Compound, System, Method, Remark, Intrinsic-atomic-orbital (IAO) charge of C (ground state) [e]
SiO2/4H-SiC(1-100), added C atom (bonded to 3 C at 1.47 to 1.51 Å; 0.9 Å into the 4H-SiC from the interface) at interstitial C (charge +1; spin moment 1 μB; 0.9 Å into the 4H-SiC from the interface) in a stack, DFT-HSE06, one small model of the interface; includes a wider rearrangement of the stack; atoms move off their sites, 0.19